DFT results

Formula; System; Method; Remark; Result
product state of O-H* + MoOCl4 → O-MoOCl3* + HCl on hydroxylated monoclinic ZrO2(-111) (4.5 bridging OH nm⁻²); H2 adsorbed, 10 Pa gas pressure, 1.33 nm² cell; transition-state theory on ωB97M-V//r2SCAN+rVV10; not checked against measurements; log10 of the equilibrium fractional coverage by the intact molecule at 250 °C, ignoring reactions -7.8
clean (110) surface of tungsten; "tetrakis(dimethylamido)hafnium adsorbed on a full inhibitor layer of butanethiol (bound by BuSH → C4H9S* + ½ H2; 6.1 per nm²), less one molecule per cell,, 10 Pa gas pressure, 1.48 nm² cell"; transition-state theory on optB88-vdW//r2SCAN+rVV10; "not checked against measurements; the reference layer relaxed to a lower form; with estimated vibrations"; log10 of the equilibrium fractional coverage by the intact molecule at 250 °C, ignoring reactions -7.7
hexagonal La2O3(0001) surface with a hydroxyl density of 10.0 OH/nm²; "tetrakis(dimethylamido)hafnium adsorbed on a full inhibitor layer of butanethiol (bound by BuSH + OH* → C4H9S* + H2O; 5.8 per nm²), 10 Pa gas pressure, 1.20 nm² cell"; transition-state theory on HSE06-D3(BJ)//r2SCAN+rVV10; "not checked against measurements; the slab has a lower form; the surface has many forms, and lower ones may exist; with estimated vibrations"; log10 of the equilibrium fractional coverage by the intact molecule at 250 °C, ignoring reactions -10.2
amorphous SiO2 with 4.1 OH per nm²; "H2 adsorbed on a full inhibitor layer of butyltrihydroxysilane (bound by Si(nBu)(OH)3 + H* → SiC4H11O2* + H2O; 2.8 per nm²), 1.45 nm² cell, gas at 10 Pa"; transition-state theory on r2SCAN+rVV10; "this method missed its lab check on layers' densities and losses; one patch of a glass that a learned potential made; the slab has a lower form"; log10 of the equilibrium fractional coverage by the intact molecule at 250 °C, ignoring reactions -7.6
bare C54-phase TiSi2(001); "MoCl5 adsorbed on a full inhibitor layer of bis(dimethylamino)dimethylsilane (bound by SiMe2(NMe2)2 → SiC4H12N* + C2H6N*; 1.3 per nm²), less one molecule per cell,, 10 Pa gas pressure, 1.57 nm² cell"; transition-state theory on r2SCAN+rVV10; "not checked against measurements; the slab has a lower form; with estimated vibrations"; log10 of the equilibrium fractional coverage by the intact molecule at 400 °C, ignoring reactions 0.0
Mo native oxide, modeled as a-MoO3 with 4.1 OH/nm²; "bis(ethylcyclopentadienyl)ruthenium adsorbed on a full inhibitor layer of butanethiol (bound by BuSH + OH* → C4H9S* + H2O; 4.1 per nm²), 10 Pa gas pressure, 1.46 nm² cell"; transition-state theory on rev-vdW-DF2//r2SCAN+rVV10; "not checked against measurements; one patch of a glass that a learned potential made; with estimated vibrations"; log10 of the equilibrium fractional coverage by the intact molecule at 250 °C, ignoring reactions -7.2
Cu2O(100), 5.6 bridging OH per nm², as native-oxide model for Cu, with O-MoO2Br* from MoO2Br2 + O-H* → O-MoO2Br* + HBr; H2 adsorbed, 10 Pa gas pressure, 1.43 nm² cell; transition-state theory on optB88-vdW//r2SCAN+rVV10; not checked against measurements; log10 of the equilibrium fractional coverage by the intact molecule at 250 °C, ignoring reactions -6.9
HfO2 (amorphous, bare surface); "tricarbonyl(trimethylenemethane)ruthenium adsorbed on a full inhibitor layer of aniline (bound by aniline → C6H6N* + H*; 1.7 per nm²), less one molecule per cell,, 10 Pa gas pressure, 1.19 nm² cell"; transition-state theory on HSE06-D3(BJ)//r2SCAN+rVV10; "not checked against measurements; one patch of a glass that a learned potential made; the reference layer relaxed to a lower form; with estimated vibrations"; log10 of the equilibrium fractional coverage by the intact molecule at 250 °C, ignoring reactions -3.3
TiN(111) with a full layer of O in the places of the next N, and H on one O in three, carrying the product of O-H* + MoOF4 → O-MoOF3* + HF; H2 adsorbed, 10 Pa gas pressure, 0.93 nm² cell; transition-state theory on optB88-vdW//r2SCAN+rVV10; not checked against measurements; log10 of the equilibrium fractional coverage by the intact molecule at 250 °C, ignoring reactions -6.5
w-CoO(0001) with a bridging OH density of 5.7 × 10¹⁴ cm⁻² (Co native oxide model); "MoO2Cl2 adsorbed on a full inhibitor layer of acetylacetone (enol) (bound by Hacac + OH* → C5H7O2* + H2O; 2.8 per nm²), less one molecule per cell,, 10 Pa gas pressure, 1.40 nm² cell"; transition-state theory on rev-vdW-DF2//r2SCAN+rVV10; "not checked against measurements; this method nearly closes the oxide's gap; with estimated vibrations"; log10 of the equilibrium fractional coverage by the intact molecule at 400 °C, ignoring reactions 0.0
H-terminated Ru(0001) with one H atom in every fcc hollow; MoOCl4 adsorbed, 10 Pa gas pressure, 1.01 nm² cell; transition-state theory on r2SCAN+rVV10; "not checked against measurements; another reaction may be faster; crowded by its periodic images; the adsorbed molecule is an ion"; log10 of the equilibrium fractional coverage by the intact molecule at 250 °C, ignoring reactions -3.4
Si0.5Ge0.5(100) surface with each dimer's Si bearing OH and its Ge bearing H, on alternate sides of the dimer row; "HfCl4 adsorbed on a full inhibitor layer of (dimethylamino)trimethylsilane (bound by SiMe3(NMe2) + H* → SiC3H9* + C2H7N; 3.3 per nm²), less one molecule per cell,, 10 Pa gas pressure, 1.22 nm² cell"; transition-state theory on optB88-vdW//r2SCAN+rVV10; "not checked against measurements; one random arrangement of the alloy; with estimated vibrations"; log10 of the equilibrium fractional coverage by the intact molecule at 250 °C, ignoring reactions -2.8
clean (111) surface of copper; "TiI4 adsorbed on a full inhibitor layer of butanethiol (bound by BuSH → C4H9S* + ½ H2; 6.1 per nm²), less one molecule per cell,, 10 Pa gas pressure, 1.48 nm² cell"; transition-state theory on r2SCAN+rVV10; "not checked against measurements; with estimated vibrations"; log10 of the equilibrium fractional coverage by the intact molecule at 400 °C, ignoring reactions -7.5
clean (110) surface of molybdenum; "AlCl3 adsorbed on a full inhibitor layer of butanethiol (bound by BuSH → C4H9S* + ½ H2; 5.9 per nm²), 10 Pa gas pressure, 1.54 nm² cell"; transition-state theory on rev-vdW-DF2//r2SCAN+rVV10; "not checked against measurements; with estimated vibrations"; log10 of the equilibrium fractional coverage by the intact molecule at 250 °C, ignoring reactions -8.8
β-Si3N4(0001) surface terminated with 6.0 OH nm⁻² and 6.0 NH nm⁻²; (benzene)(1,3-cyclohexadiene)ruthenium adsorbed, 10 Pa gas pressure, 1.50 nm² cell; transition-state theory on r2SCAN+rVV10; "not checked against measurements; the slab has a lower form"; log10 of the equilibrium fractional coverage by the intact molecule at 250 °C, ignoring reactions -7.7
bare CoSi2(111), ending in a Si-Co-Si trilayer; aniline adsorbed, 1.10 nm² cell, gas at 10 Pa; transition-state theory on r2SCAN+rVV10; not checked against measurements; log10 of the equilibrium fractional coverage by the intact molecule at 250 °C, ignoring reactions -2.2